Task: estimate the optB86b-vdW on r²SCAN geometries result for vacancy-assisted germanium migration in TiC (Fm-3m) (substitutional on the C site, paired with a C vacancy, chemical potentials limited by the elemental phases or spontaneous vacancy formation, competing compounds neglected) (remark: the same calculation in r2SCAN missed its lab check; diffusion in real samples may be far faster).
Answer: activation energy of diffusion with equilibrium vacancies (Ti-rich) 2.57 eV and activation energy of diffusion with equilibrium vacancies (C-rich) 3.43 eV

Q: What does transition-state theory on RPBE with r²SCAN+rVV10's prefactor give for a single Bi adatom at a B step (with a triangular microfacet) of Ir(111) (remark: the same calculation in r2SCAN+rVV10 missed its lab check on barriers)?
A: The rate per path of hopping along the step's foot (25 °C) is 1000 s⁻¹, the rate per path of hopping along the step's foot (100 °C) is 68000 s⁻¹, the rate per path of hopping along the step's foot (250 °C) is 7.9e+06 s⁻¹ and the rate per path of hopping along the step's foot (400 °C) is 1.1e+08 s⁻¹.

Q: What does r²SCAN ΔSCF give for a Ga atom (neighbours O at 1.87, 1.90, 1.93, 2.01 and 2.01 Å; nearest metal Ga at 2.80 Å; 2.31 Å from the defect) at interstitial H (charge +1; as a hydroxyl; nearest metals Ga at 2.3 Å, In at 2.7 Å, Ga at 3.1 Å, In at 3.3 Å and Ga at 3.3 Å) in amorphous InGaO_x (In/Ga = 1/2) (remark: not checked against measurements; a learned potential made the glass; without the cell's charged background, about 0.2 eV higher per unit of positive charge)?
A: The core-level Ga 2p binding-energy shift (relative to its element's mean in the defect-free film) is 0.22 eV.

Q: What does r²SCAN ΔSCF on r²SCAN+rVV10 geometries give for a surface Zr atom (bonded to 6 O, and to N of the adsorbate; 0.8 Å below the adsorbate-free surface's top heavy atom; one of 2 alike) beside intact adsorbed SiH2(NHtBu)2 on bare monoclinic ZrO2(-111) (coverage 0.75 per nm²) (remark: its lab check passed, but had no case like this; its calibration, in a metal, may not carry over; less sure for a transition metal in a compound)?
A: The core-level Zr 3d5/2 binding energy (from the vacuum level of the adsorbate-free surface, calibrated to one measured line) is 186.66 eV.

Task: estimate the LAK on r²SCAN geometries result for an O atom (bonded to 1 Ga and 2 Zn; 2.86 Å from the defect) at interstitial H (charge -1; as H on metal; nearest metals Ga at 1.6 Å, Zn at 2.9 Å, Zn at 3.1 Å, Ga at 3.2 Å and Zn at 3.4 Å) in amorphous GaZnO_x (Ga/Zn = 1/2) (remark: such values missed their lab check; a learned potential made the glass; usually not the lowest form at this charge).
Answer: quadrupole coupling C_Q of ¹⁷O 4.06 MHz

Task: estimate the rev-vdW-DF2 result for Ni(CH3N(CH2)CH2CH2N(CH3)CH3)Cl2* → NiCl2* + CH3N(CH2)CH2CH2N(CH3)CH3* on the Al-terminated NiAl(100) surface (remark: this method puts whole depositions too far uphill).
Answer: reaction energy (each species adsorbed separately) 0.18 eV

Task: estimate the ωB97X-D3(BJ) result for gaseous FeCpEt(CO)2⁺ (doublet, cation of: dicarbonyl(cyclopentadienyl)(ethyl)iron).
Answer: zero-point energy 4.604 eV

Task: estimate the DFT (PBEsol) result for one Mn adatom on strained Cu(110) (ε_xx = ε_yy = +3%) (remark: not checked against measurements; the adatom is metastable, as it's lower once it enters or rearranges the surface).
Answer: hopping diffusion barrier in the easiest direction 0.136 eV, hopping diffusion barrier in the second easiest direction 1.232 eV and barrier for exchange with a surface atom 0.243 eV

Task: estimate the RPBE on rescaled r²SCAN geometries result for migration of the nitrogen interstitial in AlTi2C (P6_3/mmc) (remark: not checked against measurements; reaching this path from the most stable site may cost more).
Answer: migration barrier for diffusion in three dimensions (without zero-point energy) 3.32 eV and migration barrier for diffusion in three dimensions (with zero-point energy from r2SCAN) 3.29 eV

Task: estimate the r²SCAN ΔSCF on r²SCAN+rVV10 geometries result for a Ru atom (bonded to H and 6 C, and to 3 Rh of the surface) of intact adsorbed Ru(EtCp)2 on uncovered (111) face of rhodium (at a coverage of 1.01/nm²) (remark: its lab check passed, but had no case like this; partly dissociated, with a bond stretched by over 18%; its calibration, in a metal, may not carry over; less sure for a transition metal in a compound).
Answer: core-level Ru 3d5/2 binding energy (from the Fermi level, calibrated to one measured line) 279.67 eV

Q: What does B3LYP-D4/C-PCM give for the third transition state in the aqueous cleavage of the Zr-O bond of Zr(OH)3-OSi(OH)3 (a cluster model of a silicate of Zr) by H2O2 (keeping its O-O bond) (3 further explicit waters, etchant at 1 mol/L, a path on which the metal first binds the new group; at this point: 2 H transfers)?
A: The Zr-O distance (bond to the leaving group) is 2.055 Å and the magnitude of the imaginary frequency is 524 cm-1.

Q: What does TASK on r²SCAN geometries give for the P63mc phase of AlN incorporating 1.3×10²¹ Sc atoms per cm³ in place of 2.78% of its Al atoms (periodically doped with neutral impurities, r2SCAN cell parameters from before doping, excluding SOC) (remark: not checked against measurements)?
A: The number of free carriers per dopant in the host's bands is 0.00.

Q: What does HSE06 hybrid DFT give for interstitial H in amorphous In-Si-Zn oxide (In:Si:Zn = 3:1:2) (mean over sites) (remark: a learned potential made the glass; not checked against measurements; the RPA puts such levels lower in energy)?
A: The transition level below conduction band (+1/-1, counting only the hydride at -1) is -0.81 eV.

Q: What does rev-vdW-DF2//r²SCAN+rVV10 give for the ligand transfer O* + TiF4 → O-TiF3* + F*, which hands F to a top Sn atom (originally bonded to 5 O) on SnO2 (rutile, P4₂/mnm, clean (110) surface) (surface unit cell of 1.29 nm²) (remark: not checked against measurements; sensitive to the slab's thickness)?
A: The adsorption energy before reaction (negative if bound) is -1.70 eV and the reaction energy (from the separated reactants to the product) is -1.57 eV.

Task: estimate the r²SCAN-D4/SMD//B3LYP-D4 result for the aqueous oxidation of the Si-Si bond of Si(OH)3-SiH2BH3⁻ (a cluster model of boron-doped silicon) by H2O2 (3 further explicit waters, etchant at 1 mol/L, one-step oxidation) (remark: this method missed its lab check; another saddle is lower in this method).
Answer: Gibbs energy barrier at 25 °C (largest rise from the reactants or any minimum reached first) 71.1 kJ/mol and log10 of the Eyring rate per bond in s⁻¹ (25 °C, 1 mol/L of etchant) 0.3

Task: estimate the r²SCAN with HSE06 band edges result for a substitutional gold impurity at the bismuth site in ferroelectric Ta2Bi2SrO9 (remark: the carriers may be the host's own; a charge may not be stable; a further charge may be stable).
Answer: highest stable charge 3 e

Q: What does HSE06 hybrid DFT give for S on O's site next to W on Hf's site in monoclinic HfO2 (P21/c) (charge +1, spin 1/2, on the O site with 4 Hf at a mean 2.20 Å, about C1 symmetry, nucleus: S with 1 W at 2.27 Å and 3 Hf at 2.44 to 2.50 Å, part of the defect, 2.27 Å from the atom with the most spin) (remark: the isotropic part lacks core polarization)?
A: The isotropic ³³S hyperfine coupling a is -7.57 MHz and the axial ³³S hyperfine coupling b (A∥ = a + 2b) is 2.91 MHz.

Task: estimate the HSE06 hybrid DFT result for Ge on Ga's site next to a vacancy of Ga in wurtzite GaN (P63mc) (net spin 2 μB at charge 0 and 1 μB at charge -1) (remark: such barriers missed their lab check, and real ones can be far lower).
Answer: Marcus capture barrier (electron capture at charge 0) 0.65 eV

Q: What does DD-r²SCAN give for a phosphorus–scandium defect pair (P_C–Sc_Si) in 4H-SiC (lowest-energy configuration for each charge state) (remark: not checked against measurements)?
A: The lowest principal value of the elastic dipole (positive if it expands the crystal) (charge +1, Fermi level at the valence band top) is 15.7 eV, the middle principal value of the elastic dipole (positive if it expands the crystal) (charge +1, Fermi level at the valence band top) is 35.2 eV and the highest principal value of the elastic dipole (positive if it expands the crystal) (charge +1, Fermi level at the valence band top) is 35.9 eV.

Task: estimate the RPBE result for Ti replacing Co at the Σ3 (112)[1-10] symmetrical tilt grain boundary in C1 CoSi2 (one impurity atom per 1.04 nm²) (remark: not checked against measurements; the fracture surfaces are metastable).
Answer: Rice-Wang change in the work of separation per solute atom (negative if embrittling) (solute at its most stable site on either fracture surface) -1.23 eV

Q: What does r²SCAN-D4//ωB97X-D3(BJ) give for cleavage of the YCl3–pyridine dative bond in gas-phase YCl3(py), giving YCl3 + pyridine (py: pyridine) (remark: not checked against measurements)?
A: The bond dissociation energy at 0 K is 1.62 eV.

Task: estimate the r2SCAN meta-GGA result for Ag on Ni's site in Ni2Al3 (P-3m1).
Answer: Bader charge of Ag -2.23 e, magnetic moment of Ag 0 μB, relaxation volume 9.3 Å³, shortest Ag-Al distance 2.49 Å and shortest Ag-Ni distance 2.76 Å

Task: estimate the RPBE result for a lone Sb ad-atom on Co(0001).
Answer: magnitude of its Hirshfeld spin moment (at its lowest site) 0.17 μB

Task: estimate the DFT (PBEsol) result for vacancy-mediated zinc diffusion on the scandium sublattice in bixbyite Sc2O3 (path: the lowest for long-range travel, charge -4) (remark: the pair may not be bound; a rival form or path lies close; not checked against measurements).
Answer: migration volume (positive if pressure raises the barrier) 1.1 Å³, slope of the migration barrier with tensile biaxial strain in the (001) plane (minimum over orientations) -105 meV/%, slope of the migration barrier with tensile biaxial strain in the (001) plane (maximum over orientations) 77 meV/%, slope of the migration barrier with tensile strain under uniaxial stress along [110] (minimum over orientations) -81 meV/% and slope of the migration barrier with tensile strain under uniaxial stress along [110] (maximum over orientations) 64 meV/%